NaCuTe (P4/nmm, no. 129) by DD-r2SCANH with spin-orbit coupling => excess of the smallest direct bandgap over the fundamental bandgap at the DD-r2SCANH level 0.00 eV
CsLiSO4 (caesium lithium sulphate) (P63, no. 173) by DD-r2SCANH with spin-orbit coupling => theoretical energy band gap 10.0 eV
CsFeF4 (P4/mmm) by r2SCANh => theoretical energy band gap 4.1 eV
Sr4NiCo2O9 (C2/m, no. 12) by r²SCAN => E_f -2.1 eV per atom